Q: What does r2SCAN+rVV10 give for amorphous C63Si37 (ρ = 2.225 g/cm³) (remark: a learned potential made the glass)?
A: The Young's modulus is 176 GPa, the mean bond length is 1.816 Å, the formation energy is 0.499 eV/atom and the pressure is -4.6 GPa.

Q: What does r2SCAN+rVV10 give for amorphous Si80N11H9 at 2.334 g/cm³ (remark: a learned potential made the glass)?
A: The Young's modulus is 118 GPa, the mean coordination is 3.87, the mean bond length is 2.245 Å, the formation energy is 0.0448 eV/atom and the pressure is 0.16 GPa.

Task: estimate the r2SCAN+rVV10 result for amorphous B45C38H17 (ρ = 1.820 g/cm³) (remark: a learned potential made the glass).
Answer: Young's modulus 164 GPa, mean coordination 4.08, mean bond length 1.650 Å, formation energy 0.276 eV/atom and pressure -3.3 GPa

Task: estimate the r2SCAN+rVV10 result for amorphous Si74H26 (ρ = 2.096 g/cm³) (remark: a learned potential made the glass).
Answer: Young's modulus 81.8 GPa, mean coordination 4.00, mean bond length 2.340 Å, formation energy 0.213 eV/atom and pressure 1.9 GPa

Task: estimate the r2SCAN+rVV10 result for amorphous Si54N31C15 (ρ = 2.552 g/cm³) (remark: a learned potential made the glass).
Answer: Young's modulus 191 GPa, mean bond length 1.921 Å, formation energy -0.394 eV/atom and pressure -7.4 GPa

Q: What does r2SCAN+rVV10 give for amorphous B42N30C28 (ρ = 3.429 g/cm³) (remark: a learned potential made the glass)?
A: The Young's modulus is 739 GPa, the mean coordination is 4.07, the mean bond length is 1.548 Å, the formation energy is -0.172 eV/atom and the pressure is 38 GPa.

Task: estimate the r2SCAN+rVV10 result for amorphous B80H10N10 at 2.614 g/cm³ (remark: a learned potential made the glass).
Answer: Young's modulus 426 GPa, mean coordination 5.65, mean bond length 1.732 Å, formation energy 0.0677 eV/atom and pressure 14 GPa

Q: What does r2SCAN+rVV10 give for amorphous Si93N7 (ρ = 2.503 g/cm³) (remark: a learned potential made the glass)?
A: The Young's modulus is 124 GPa, the mean coordination is 3.95, the mean bond length is 2.280 Å, the formation energy is 0.167 eV/atom and the pressure is 3.2 GPa.